According to vdW-DF-cx, Pt3PdSi2 (Cm) has a volume of 15.5 A^3/atom.
According to PBEsol, tetragonal AgNiCaSi₂ (#119) has a volume of 16.7 A^3/atom.